Simulation summary

According to HSE06 on r²SCAN geometries, an O atom (bonded to 4 In; to 3 In without the defect; 3.55 Å from the defect) at an O vacancy holding one H (charge +1; as H on metal; the missing O was bonded to 3 In; nearest metals In at 2.1 Å, In at 2.3 Å, In at 2.4 Å, In at 2.9 Å and Zn at 3.2 Å) in amorphous In-Ga-Zn-O (In:Ga:Zn = 10:1:1) (remark: such values missed their lab check; a learned potential made the glass) has a ¹⁷O quadrupolar coupling constant C_Q of 3.70 MHz.
According to LAK on r²SCAN geometries, an O atom (bonded to 3 In and 1 Ga; 3.07 Å from the defect) at interstitial H (charge -1; as H on metal; nearest metals In at 1.8 Å, Ga at 1.9 Å, Zn at 3.3 Å, In at 3.4 Å and In at 3.4 Å) in amorphous In-Ga-Zn-O (In:Ga:Zn = 2:2:1) (remark: such values missed their lab check; a learned potential made the glass; usually not the lowest form at this charge; includes a lasting rearrangement of the glass) has a ¹⁷O quadrupolar coupling constant C_Q of -2.23 MHz.
At the r2SCAN meta-GGA level, an O atom (bonded to 1 In, 1 Ga and 2 Zn at 1.90 to 2.15 Å) in amorphous InGaZnO4 (cooled at 270 K/ps) (defect-free, quenched sample 6) (remark: such values missed their lab check; a learned potential made the glass) shows a ¹⁷O quadrupolar coupling constant C_Q of 4.17 MHz and a η (EFG) of 0.52.
According to HSE06 on r²SCAN geometries, an O atom (bonded to 1 Ga and 3 Zn at 1.93 to 2.02 Å) in amorphous In-Ga-Zn-O (In:Ga:Zn = 1:2:1) (non-defective cell, melt-quench realization 4) (remark: such values missed their lab check; a learned potential made the glass) has a ¹⁷O quadrupolar coupling constant C_Q of 1.50 MHz.
According to r²SCAN with semicore states, an O atom (bonded to 2 Ga and 2 Zn at 1.85 to 2.11 Å) in a-GaZnO (Ga:Zn = 1:1) (non-defective cell, melt-quench realization 2) (remark: such values missed their lab check; a learned potential made the glass) has a ¹⁷O quadrupolar coupling constant C_Q of 1.88 MHz.
At the LAK on r²SCAN geometries level, an O atom (bonded to 3 Ga; 3.96 Å from the defect) at an O vacancy holding one H (charge +1; as H on metal; the missing O was bonded to 3 Ga; nearest metals Ga at 1.8 Å, Ga at 2.0 Å, Ga at 2.3 Å, Zn at 3.2 Å and Ga at 3.3 Å) in amorphous Ga-Zn oxide (Ga:Zn = 2:1) (remark: such values missed their lab check; a learned potential made the glass) shows a ¹⁷O quadrupolar coupling constant C_Q of 5.42 MHz.
According to HSE06 on r²SCAN geometries, an O atom (bonded to 2 In and 2 Zn; 3.88 Å from the defect) at interstitial H (charge +1; as a hydroxyl; nearest metals Zn at 2.4 Å, In at 2.7 Å, Ga at 2.8 Å, In at 2.8 Å and Zn at 3.0 Å) in amorphous In-Ga-Zn-O (In:Ga:Zn = 5:1:3) (remark: such values missed their lab check; a learned potential made the glass) has a ¹⁷O quadrupolar coupling constant C_Q of 2.25 MHz.
At the r2SCAN meta-GGA level, an O atom (bonded to 2 In and 1 Ga at 1.78 to 2.12 Å) in amorphous In-Ga-Zn-O (In:Ga:Zn = 3:1:1) (non-defective cell, melt-quench realization 4) (remark: such values missed their lab check; a learned potential made the glass) shows a ¹⁷O quadrupolar coupling constant C_Q of 5.41 MHz and a η (EFG) of 0.57.
At the r²SCAN with semicore states level, an O atom (bonded to 1 In, 1 Ga and 2 Zn at 1.86 to 2.21 Å) in amorphous In-Ga-Zn-O (In:Ga:Zn = 3:1:2) (non-defective cell, melt-quench realization 2) (remark: such values missed their lab check; a learned potential made the glass) shows a ¹⁷O quadrupolar coupling constant C_Q of -3.11 MHz.
According to r2SCAN meta-GGA, an O atom (bonded to 3 In and 1 Zn; 3.78 Å from the defect) at an O vacancy (charge 0; the missing O was bonded to 3 In; nearest metals In at 1.8 Å, In at 1.9 Å, In at 2.7 Å, Zn at 3.0 Å and Zn at 3.3 Å) in a-InZnO (In:Zn = 1:1) (remark: such values missed their lab check; a learned potential made the glass) has a ¹⁷O quadrupolar coupling constant C_Q of -2.52 MHz and a η (EFG) of 0.77.
At the HSE06 on r²SCAN geometries level, an O atom (bonded to 1 In and 2 Zn; 2.82 Å from the defect) at an O vacancy holding one H (charge -1; as H on metal; the missing O was bonded to 1 In, 1 Ga and 2 Zn; nearest metals In at 1.7 Å, In at 2.1 Å, Zn at 2.2 Å, Ga at 2.7 Å and Zn at 3.2 Å) in amorphous In-Ga-Zn-O (In:Ga:Zn = 1:1:2) (remark: such values missed their lab check; a learned potential made the glass; metals trap two of the electrons, and in HSE06 such forms are almost never as stable as charge +1; includes a lasting rearrangement of the glass) shows a ¹⁷O quadrupolar coupling constant C_Q of 4.33 MHz.
At the LAK on r²SCAN geometries level, an O atom (bonded to 3 Ga; 3.09 Å from the defect) (the higher in coupling of 2 such) at an O vacancy (charge +2; the missing O was bonded to 3 Ga; nearest metals Ga at 2.6 Å, Ga at 2.8 Å, Ga at 2.8 Å, Ga at 3.0 Å and Ga at 3.2 Å) in amorphous Ga$_2$O$_3$ (remark: such values missed their lab check; a learned potential made the glass) shows a ¹⁷O quadrupolar coupling constant C_Q of 6.79 MHz.
At the r2SCAN meta-GGA level, an O atom (neighbours Ga at 1.87 Å (which has 4 O), Ga at 2.01 Å (5 O), Ga at 2.09 Å (5 O), In at 2.34 Å (6 O); 2.43 Å from the defect) at interstitial H (charge -1; as H on metal; nearest metals Ga at 1.7 Å, In at 2.3 Å, Ga at 2.5 Å, In at 2.8 Å and In at 3.1 Å) in amorphous In-Ga oxide (In:Ga = 1:5) (remark: such values missed their lab check; a learned potential made the glass; usually not the lowest form at this charge) shows a ¹⁷O quadrupolar coupling constant C_Q of -2.30 MHz and a η (EFG) of 0.19.
At the HSE06 on r²SCAN geometries level, an O atom (bonded to 2 In and 2 Zn; 2.65 Å from the defect) at interstitial H (charge -1; as H on metal; nearest metals Zn at 1.6 Å, Zn at 1.9 Å, In at 2.9 Å, Zn at 3.0 Å and Zn at 3.0 Å) in a-InZnO (In:Zn = 1:3) (remark: such values missed their lab check; a learned potential made the glass; usually not the lowest form at this charge) shows a ¹⁷O quadrupolar coupling constant C_Q of 2.93 MHz.
According to r²SCAN with semicore states, an O atom (bonded to 4 In at 2.07 to 2.47 Å) in amorphous In2O3 (defect-free, quenched sample 1) (remark: such values missed their lab check; a learned potential made the glass) has a ¹⁷O quadrupolar coupling constant C_Q of 5.55 MHz.
At the HSE06 on r²SCAN geometries level, an O atom (bonded to 3 Zn; 3.48 Å from the defect) at an O vacancy holding two H (charge 0; as two H on metals; the missing O was bonded to 2 In and 2 Zn; nearest metals In at 2.2 Å, In at 2.2 Å, Zn at 2.6 Å, Zn at 3.1 Å and In at 3.7 Å) in amorphous In-Ga-Zn oxide (In:Ga:Zn = 2:1:2) (remark: such values missed their lab check; a learned potential made the glass) shows a ¹⁷O quadrupolar coupling constant C_Q of 4.76 MHz.
According to HSE06 on r²SCAN geometries, an O atom (bonded to 2 In and 1 Ga; to 1 In, 1 Ga and 1 Zn without the defect; 1.60 Å from the defect) at interstitial H (charge -1; as a hydroxyl; nearest metals In at 2.3 Å, In at 2.5 Å, Zn at 2.5 Å, In at 2.6 Å and In at 2.8 Å) in amorphous In-Ga-Zn oxide (In:Ga:Zn = 4:2:3) (remark: such values missed their lab check; a learned potential made the glass; metals trap two of the electrons, and in HSE06 such forms are almost never as stable as charge +1; the sign means little, as η is near 1) has a ¹⁷O quadrupolar coupling constant C_Q of -3.63 MHz.
At the r2SCAN meta-GGA level, an O atom (bonded to 3 In and 1 Ga; 3.87 Å from the defect) at interstitial H (charge +1; as a hydroxyl; nearest metals In at 2.6 Å, In at 2.7 Å, In at 2.8 Å, Ga at 2.9 Å and In at 3.5 Å) in a-InGaO (In:Ga = 3:1) (remark: such values missed their lab check; a learned potential made the glass) shows a ¹⁷O quadrupolar coupling constant C_Q of -2.86 MHz and a η (EFG) of 0.64.